{"formula": "SrPbTi₂O₆", "sg": "No. 38", "case": "-2% isotropic strain within the (001) plane", "xc": "DFT-PBEsol", "lattice parameter along the a axis [Å]": 3.815, "b [Å]": 7.621, "c-axis lattice parameter [Å]": 8.531, "volumetric mass density [g/cm^3]": 6.515, "average distance from each atom to its closest neighbor [Å]": 1.989, "distance from lead to the closest atom in its first coordination shell [Å]": 2.426}
{"formula": "CoWP", "sg": "No. 62", "case": "-1% [010] uniaxial strain", "xc": "DFT-r2SCAN", "lattice parameter along the a axis [Å]": 5.785, "b [Å]": 3.691, "c-axis lattice parameter [Å]": 6.698, "volumetric mass density [g/cm^3]": 12.71, "average distance from each atom to its closest neighbor [Å]": 2.238, "distance from cobalt to the closest atom in its first coordination shell [Å]": 2.174}
{"formula": "Cu2ReBr6", "case": "sheet", "xc": "DFT-PBE", "lattice parameter along the a axis [Å]": 6.769, "average distance from each atom to its closest neighbor [Å]": 2.395, "distance between the outermost atomic planes [Å]": 3.008}
{"formula": "PdPt₃SiGe₃", "sg": "No. 6", "case": "-1% isotropic strain within the (001) plane", "xc": "DFT-r2SCAN", "lattice parameter along the a axis [Å]": 5.679, "b [Å]": 3.622, "c-axis lattice parameter [Å]": 6.185, "volumetric mass density [g/cm^3]": 12.24, "average distance from each atom to its closest neighbor [Å]": 2.461, "distance from germanium to the closest atom in its first coordination shell [Å]": 2.471}
{"formula": "Ti₂NbCo₂Al₃", "sg": "No. 25", "case": "-3.6% [100] uniaxial strain", "xc": "DFT-PBE", "lattice parameter along the a axis [Å]": 3.884, "b [Å]": 4.047, "c-axis lattice parameter [Å]": 7.394, "volumetric mass density [g/cm^3]": 5.536, "average distance from each atom to its closest neighbor [Å]": 2.582, "distance from niobium to the closest atom in its first coordination shell [Å]": 2.580}
{"formula": "WMoO₆", "sg": "No. 99", "case": "+2% isotropic strain within the (001) plane", "xc": "DFT-r2SCAN", "lattice parameter along the a axis [Å]": 5.401, "volumetric mass density [g/cm^3]": 5.425, "d_max from Mo to its first coordination shell [Å]": 1.923}
{"formula": "Er3Co3Hg", "sg": "Cmcm", "xc": "DFT-PBE", "lattice parameter along the a axis [Å]": 4.223, "b [Å]": 9.851, "c-axis lattice parameter [Å]": 13.00}
{"formula": "Na₃Ag₂", "sg": "No. 123", "xc": "DFT-PBEsol", "lattice parameter along the a axis [Å]": 3.716, "c-axis lattice parameter [Å]": 17.39, "volumetric mass density [g/cm^3]": 3.936, "average distance from each atom to its closest neighbor [Å]": 3.078, "distance from silver to the closest atom in its first coordination shell [Å]": 2.966, "d_max from Ag to its first coordination shell [Å]": 3.147}
{"formula": "Ge3Si5", "sg": "Amm2", "case": "+2% biaxial strain in the (100) plane", "xc": "DFT-PBEsol", "lattice parameter along the a axis [Å]": 3.868, "b [Å]": 7.953, "c-axis lattice parameter [Å]": 11.23, "volumetric mass density [g/cm^3]": 3.443, "average distance from each atom to its closest neighbor [Å]": 2.394, "distance from germanium to the closest atom in its first coordination shell [Å]": 2.402}
{"formula": "VNi4ZnO8", "sg": "F-43m", "xc": "PBE+U", "lattice parameter along the a axis [Å]": 8.397}
{"formula": "TaWAs2", "sg": "Pmm2", "case": "-2.4% biaxial strain in the (100) plane", "xc": "DFT-r2SCAN", "lattice parameter along the a axis [Å]": 3.453, "b [Å]": 3.308, "c-axis lattice parameter [Å]": 5.710, "volumetric mass density [g/cm^3]": 13.10, "average distance from each atom to its closest neighbor [Å]": 2.545, "distance from tungsten to the closest atom in its first coordination shell [Å]": 2.535}
{"formula": "MnPd₂Ni", "sg": "No. 25", "xc": "DFT-PBEsol", "lattice parameter along the a axis [Å]": 2.727, "b [Å]": 3.605, "c-axis lattice parameter [Å]": 5.410, "volumetric mass density [g/cm^3]": 10.19, "average distance from each atom to its closest neighbor [Å]": 2.574, "distance from manganese to the closest atom in its first coordination shell [Å]": 2.546}